PBEsol ΔSCF on r2SCAN+rVV10 geometries gives a surface O atom (bonded to H and Si, and to Ga of the adsorbate; donating an H bond to O; 0.3 Å below the adsorbate-free surface's top heavy atom) beside intact adsorbed GaMe2Cl on silanol-terminated SiO2 (α-cristobalite, (101) face) with 4.9 single ≡Si–OH sites per nm² (coverage 0.61 per nm²) (remark: its lab check passed, but had no case like this) an O 1s binding energy (referenced to the vacuum level of the adsorbate-free surface, calibrated to one measured line) of 539.03 eV and an oxygen 1s core-electron binding energy shift (ΔCEBE) from the same level in the substrate of 1.09 eV.
RPBE on r2SCAN geometries predicts that interstitial osmium (Os_i) diffusion in TaN (P-62m) (remark: not checked against measurements) has a diffusion barrier along [001] of 2.72 eV and an upper bound on the barrier to 3D long-range migration, Em of 3.41 eV.
r2SCAN predicts that a C dangling bond (backed by three Si, a C adatom over a second-layer C) with added NH2 near the interface of SiO2 on the polar faces of 4H-SiC (0.4 Å into the amorphous SiO2 from interface 1, the Si face, (0001), of 4H-SiC against SiO2) (remark: one site in one model; the site was built around H, so may be tight; a lower structure may be missing; the passivant also bonds to other atoms; the defect moves or rebonds away from this site; not checked against measurements) has a passivation reaction energy (negative if exothermic) exchanging atoms with N2 molecules and H2 molecules (Fermi level at mid-gap of 4H-SiC) of -1.56 eV and an energy of passivation by NH3 with release of 1/2 H2 (exothermic if negative), Fermi level at mid-gap of 4H-SiC of -0.57 eV.
optB86b-vdW on r2SCAN geometries predicts that vacancy-mediated tin diffusion in TiSi2 (Cmcm) (on Si's site, paired with a vacancy of Si, axes a < c < b, rich limits set by the pure elements or spontaneous vacancies, ignoring other compounds) (remark: the same calculation in r2SCAN missed its lab check; diffusion in real samples may be far faster) has a Ti-rich activation energy for diffusion via equilibrium vacancies of 0.43 eV and a Si-rich activation energy for diffusion via equilibrium vacancies of 1.28 eV.
rev-vdW-DF2 predicts that the reaction Ir(C2H4)2(Cp)* → Ir(C2H4)(Cp)* + C2H4* on Ir(111) precovered with 7.4 O per nm² (1.61 nm² cell) (remark: this method missed its lab check on clean surfaces' barriers; the barrier may be far too high, as the path may not begin at the reactant's lowest pose; DFT didn't follow the whole path; the clean surface's value is doubtful) has a change in transition-state energy from the clean surface, with both energies relative to the gas of -0.27 eV.
HSE06 on r2SCAN+rVV10 geometries gives a CdI2-type ZnBr2 bilayer with antiparallel AbC AcB stacking (sites lettered from the bottom, anions in capitals) (remark: not checked against measurements) a difference in mean electrostatic potential at the atomic sites (upper layer minus lower) of 1.7 mV.
RPBE//r2SCAN+rVV10 predicts that the reaction Al* + F* + HCOOH(g) → Al(HCOO)* + HF(g) at a top Al atom (originally bonded to 3 F and 3 O) on fluorinated α-Al2O3(0001), with 10.2 F per nm² (in a rebuilt form of the surface, 1.37 nm² cell) (remark: not checked against measurements; the surface has many rebuilt forms, and lower ones may exist) has a reaction energy of the ligand's uptake of -0.71 eV.
HSE06 on r2SCAN+rVV10 geometries gives Ti,C-codoped wurtzite AlN with 8.33% of the cation sites occupied by Ti and 8.33% of the anion sites by C (stress-free, one quasi-random Al44Ti4C4N44 cell) (remark: this method missed its lab check) a computed band-gap energy (counting any defect levels) of 3.9 eV.
HSE06 ΔSCF on r2SCAN geometries predicts that a hydroxyl's O at interstitial H (charge +1) in amorphous InGaZnO4 (cooled at 270 K/ps) (remark: a learned potential made the glass; without the cell's charged background, about 0.2 eV higher per unit of positive charge; some sites include a lasting rearrangement of the glass) has an average O 1s BE shift for the 6 sites with 1 In and 2 Zn nearest neighbors (vs. the O mean in the defect-free film) of 1.50 eV.
HISS predicts that the In_Hf-Lu_Hf associate in monoclinic HfO2 (net spin 1 μB at charge -1 and 0 μB at charge -2, in a metastable form at charge -1) (remark: one charge is never the lowest (negative U); the pair isn't bound at some charges; the host also self-traps holes; from an extrapolated curve; such barriers missed their lab check, and real ones can be far lower) has a classical hole capture barrier at charge -2 from the configuration coordinate diagram of 0.00 eV and a ΔEb for h⁺ capture (Marcus), initial charge state -2 of 0.01 eV.
transition-state theory on PBEsol with r2SCAN+rVV10's prefactor predicts that a single titanium adatom on ruthenium (0001) subjected to 3% in-plane biaxial compression (remark: not checked against measurements) has a jump rate per path along the easiest diffusion direction at 25 °C of 2.7e+06 s⁻¹, a jump rate per path along the easiest diffusion direction at 100 °C of 4.6e+07 s⁻¹, a jump rate per path along the easiest diffusion direction at 250 °C of 1.1e+09 s⁻¹ and a jump rate per path along the easiest diffusion direction at 400 °C of 6.8e+09 s⁻¹.
PBEsol ΔSCF on r2SCAN+rVV10 geometries predicts that a W atom (in F5W; bonded to 5 F, and to 2 N of the surface) of reacted WF6 (split into F5H2NW (with NH2 from the slab, on N) and F (on Al)) on AlN(10-10), with one NH2 on each top Al and one H on each top N (coverage 1.08 per nm²) (remark: its lab check passed, but had no case like this; its calibration, in a metal, may not carry over; other products may be lower; less sure, as electrons probably drifted into a level that the hole pulls down; functionals disagree widely; less sure for a transition metal in a compound) has a W 4f7/2 binding energy (referenced to the vacuum level of the adsorbate-free surface, calibrated to one measured line) of 40.25 eV.
PBEsol on HSE06 geometries gives Zn_Ge in argutite (GeO2) (charge -1, spin 1/2, about D2h symmetry, nucleus: Ge with 6 O at 1.87 to 1.91 Å, 5.32 Å from the atom with the most spin, mean of 4 alike) (remark: not a gapped ground state in this method) a CQ(⁷³Ge) of 16.2 MHz and a N↑ − N↓ in the atom's Voronoi cell of 0.000 electrons.
r2SCAN+rVV10//rev-vdW-DF2 predicts that the reaction H2O2* → 2 OH* on Rh(111) precovered with 1.3 hfac per nm² (1.57 nm² cell, hfac: hexafluoroacetylacetonate) (remark: the same calculation in rev-vdW-DF2 missed its lab check on clean surfaces' barriers; the saddle is mainly another motion than the bond's breaking; the slab's lower magnetic state isn't used; the clean surface's value is doubtful; the clean surface's cell may differ in width) has a change in transition-state energy from the clean surface, with both energies relative to the gas of -0.45 eV.
rev-vdW-DF2 predicts that an ordered monolayer of the thiol C12H26S (R-SH → RS* + ½ H2, R = dodecyl) on clean Co(0001) single-crystal surface (5.44 molecules per nm², 2 per cell) (remark: this kind of calculation missed its lab check) has a SAM thickness (uncoated surface's top atom to molecules' top atom, H atoms excluded) of 16.1 Å.
PBE0-D3(BJ)/SMD//B3LYP-D4 gives the aqueous cleavage of the B-O bond of B(OH)F-OSi(OH)3 (a cluster model of borosilicate glass) by HF2⁻ with NH4⁺ (3 further explicit waters, etchant at 1 mol/L, its parts already together, associative path) (remark: this method missed its lab check) a complexation free energy at 25 °C (reactant complex minus separated reactants) of -0.6 kJ/mol, a Gibbs free energy of the first transition state (B-F bond formation) relative to the separated reactants at 25 °C of 20.1 kJ/mol, a ΔG of the first intermediate (adduct) vs. separated reactants at 25 °C of -24.6 kJ/mol, a TS2 free energy referenced to the free reactants (H-transfer step, T = 25 °C) of 3.7 kJ/mol, a G(INT2, adduct) − G(separated reactants) at 25 °C of 4.0 kJ/mol and a ΔG(separated reactants → product complex) at 25 °C of -39.8 kJ/mol.
rev-vdW-DF2//r2SCAN+rVV10 predicts that the etch reaction MgO(s) + 2 HCl(g) + NMe3(g) → MgCl2(NMe3)(g) + H2O(g) of bulk MgO (Fm-3m) (remark: only r2SCAN+rVV10 has a lab check's verdict) has an overall reaction energy per atom removed of 0.02 eV.
PBEsol predicts that anatase TiO2 co-doped with 1 Er and 1 Ta on Ti sites per 16 formula units (lowest arrangement found, stress-free, space group P1, the ideal anatase cell's axes a ≤ b) (remark: the same calculation in PBEsol on the r2SCAN+rVV10 structure missed its lab check) has an optical dielectric constant ε_opt (E ∥ a) of 6.44, an ion-clamped dielectric constant along b of 6.45 and an electronic (ion-clamped) permittivity along c of 5.91.
LAK on r2SCAN geometries gives an O atom (bonded to 1 In and 2 Ga; 2.73 Å from the defect) at interstitial H (charge +1; as a hydroxyl; nearest metals Ga at 2.5 Å, In at 2.6 Å, Ga at 2.7 Å, In at 2.9 Å and Ga at 2.9 Å) in amorphous In-Ga-Zn oxide (In:Ga:Zn = 2:3:1) (remark: such values missed their lab check; a learned potential made the glass) a ¹⁷O QCC (C_Q) of 5.17 MHz.
r2SCAN+rVV10 predicts that monoclinic (P21/c) HfO2 with Sc on 12.5% of the cation sites and compensating vacancies on 3.12% of the O sites (clamped to the polar phase's (001) plane at +2% biaxial strain, in its own lowest orientation, one quasi-random Hf28Sc4O62 cell) has a half the trace of the in-plane stress tensor (tensile positive) of 0.2 GPa.
transition-state theory on ωB97M-V//r2SCAN+rVV10 predicts that the reaction Zn(CH3)2(g) + H* → ZnCH3* + CH4(g) (exchange with a surface group; the molecule's C atom bonds to the surface group's H atom, and the rest of the molecule stays on the surface) at a surface P atom on H:InP(001)-2×2 (one H on each dimer, 1.39 nm² cell) (remark: not checked against measurements) has a common logarithm of the barrier-crossing frequency per free site, in s⁻¹, from the gas at 1 Torr and 400 °C of -3.4, a common logarithm of the barrier-crossing frequency per free site, in s⁻¹, from the gas at 1 Torr and 550 °C of -2.4, a common logarithm of the barrier-crossing frequency per free site, in s⁻¹, from the gas at 1 Torr and 700 °C of -1.7, a log10[k(400 °C)/s⁻¹], starting from the adsorbed state of 3.2, a log10[k(550 °C)/s⁻¹], starting from the adsorbed state of 4.9 and a log10[k(700 °C)/s⁻¹], starting from the adsorbed state of 6.0.
PBEsol gives the type-B close-packed step edge with a triangular microfacet on the Ti-terminated (111) face of TiN (Fm-3m) (unreconstructed, one layer high, from the vicinal (332) surface with terraces 13.8 Å wide, lowest-energy edge termination in PBEsol at midway chemical potentials, whose least coordinated atom is Ti with 3 neighbours, with 0.67 more N atoms per period than the crystal and its terraces would have, for the N atom with 4 neighbours within 2.53 Å) a z − z_bulk (z along the outward normal of the vicinal surface) of -0.07 Å and a mean bond-length relaxation (d − d_bulk)/d_bulk of -4.5 %.
transition-state theory with Eckart tunneling on ωB97M-V//ωB97X-D3(BJ) gives the gas-phase formation of VO(SiCl3)Cl2 and SiCl4 from VOCl3 and Si2Cl6 by silylation (remark: not checked against measurements) a log10 of the fraction of collisions leading to reaction at 100 °C (high-pressure limit) of -37.8, a log10 of the fraction of collisions leading to reaction at 200 °C (high-pressure limit) of -31.1, a log10 of the fraction of collisions leading to reaction at 300 °C (high-pressure limit) of -26.7 and a log10 of the fraction of collisions leading to reaction at 400 °C (high-pressure limit) of -23.6.
r2SCAN gives an In atom (bonded to 4 O and 1 H; to 5 O without the defect; 2.12 Å from the defect) at an O vacancy holding one H (charge +1; as H on metal; the missing O was bonded to 3 In; nearest metals In at 2.1 Å, In at 2.2 Å, In at 2.2 Å, In at 3.0 Å and In at 3.5 Å) in amorphous In-Ga-Zn-O (In:Ga:Zn = 4:1:1) (remark: not checked against measurements; a learned potential made the glass; without the cell's charged background, about 0.2 eV higher per unit of positive charge; with the core hole its sign may differ) an In 1s binding energy shift in the initial-state approximation, relative to the In mean in the pristine film of 0.65 eV and an initial-state In 1s core-level binding energy shift relative to the same atom in the defect-free structure of 0.62 eV.